DFT results

Calculations on the (010) surface of MgCdHgS3 (Imm2) (4.1 Å film) with r2SCAN+rVV10+SOC yield an ionization energy of 6.08 eV.
Calculations on the (001) facet of tetragonal Na₄SnSe₄ (P4̄2₁c, no. 114) (14.5 Å film) with rVV10 (remark: doubtful: it includes the strain energy of another functional's geometry) yield a surface energy of 0.44 J/m2.
Calculations on a neutral Br monovacancy (5-fold site) in tetragonal K₄GaBr₅ (I4, no. 79) (30-atom cell) with DFT-HSE06 yield a calculated max. energy gap near E_F of 2.836 eV, a calculated HOMO-LUMO energy gap ΔE_HL of 1.184 eV, a total magnetization of the cell of 1 μB and a maximum spin magnetic moment on a single atom of 0.346 μB.
Calculations on Fe substituting for Ga in In3Ga2As3Sb2 (F222) (1 in 6) with MACE-MPA-0 (machine-learned potential) yield a ΔE_sub of 1.52 eV.
With DFT-PBEsol, we obtain for TaRh6Pt5 (Cmmm) a bulk modulus B of 289 GPa.
Calculations on rhombohedral Pt₂Te₃ (R3̄c, no. 167) with DFT-PBEsol yield a N(E) within ~0.4 eV of E_F of 0.472 states/eV per atom.
With DFT-r2SCAN, we obtain for monoclinic ZrTa₂MoSiGe (C2, no. 5) a N(E) within ~0.4 eV of E_F of 0.644 states/eV per atom and an excess enthalpy over a mechanical mixture of Fmm2 ZrTa₂MoSi₂ and Fmm2 ZrTa₂MoGe₂ of 6.123 meV per atom.
Calculations on the (010) surface of Ti2Ru (Cmcm) (19.8 Å film) with DFT-PBEsol yield a surface energy of 2.60 J/m2.